- SrSnAs₂O₈ (C2/m), 119Sn Mössbauer spectroscopy: DFT (r2SCAN) δ(Sn) relative to CaSnO₃ or SnO₂ -0.05 mm/s, Mössbauer quadrupole splitting of tin 0.51 mm/s, EFG tensor eigenvalue Vzz for Sn -6.08 ×10²¹ V/m², electric field gradient asymmetry η at the tin nucleus 0.19
- CuIr2O6 (P42/mnm): DFT (r2SCAN) magnetization M 0.00 Bohr magnetons per atom
- Sn₂La₆NF (Fm3̄m): r²SCAN+rVV10 unscreened free-carrier plasma energy ħω_p 4.29 eV, lowest-energy plasmon 9.34 eV, plasmonic quality factor −ε1/ε2 at 633 nm 0.06, total solar absorptance of an opaque surface 45 %, fraction of daylight transmitted by a 10-nm-thick film 33 %, mean imaginary dielectric constant ε₂ due to interband transitions at wavelengths of 800 to 2500 nm 19
- Ti3Cu4In (P4/mmm): DFT (r2SCAN) wavelength at the reflectance minimum 400 nm, reflectance at the dip minimum 36 %
- SnSr₄Si₃ (Pmm2), 119Sn Mössbauer spectroscopy: DFT (r2SCAN) δ(Sn) relative to CaSnO₃ or SnO₂ 1.87 mm/s, Mössbauer quadrupole splitting of tin 1.58 mm/s, EFG tensor eigenvalue Vzz for Sn -18.1 ×10²¹ V/m², electric field gradient asymmetry η at the tin nucleus 0.57
- CuRhBa (P6̄m2): DFT (r2SCAN) ε2^inter(3 eV) 13, ε2^inter(5 eV) 4.4
- PdMo₄Ta₅ (P4/mmm): DFT (r2SCAN) Re εr at 633 nm wavelength -3.4, imaginary part of the dielectric constant at a wavelength of 633 nm 26
- Y3Al (P63/mmc): DFT (r2SCAN) CIELAB lightness L* 76, a* (CIELAB colour) 0.00, CIE b* 3, chroma in the CIE L*a*b* colour space 3
- EuRbSb (P4/nmm): r²SCAN+rVV10 electron effective mass for density of states calculations 0.83 m_0, effective density of states for electrons at room temperature 1.9e+19 per cm³, CB1–CB2 separation within the CBM spin channel 0.00 eV, exchange splitting between the conduction band minima of the two spin channels 0.41 eV, hole effective mass 43 m_0, mh* (DOS) 38 m_0
- InK₄O₃ (P1̄): DFT (r2SCAN) theoretical direct gap Eg^dir 2.13 eV
- Ti₄PuCa₃O₁₂ (Pm): r²SCAN+U magnetization M 0.20 Bohr magnetons per atom
- Al₂MgSrGe₂ (P3̄m1): DFT (r2SCAN) N(EF) 0.30 per eV per atom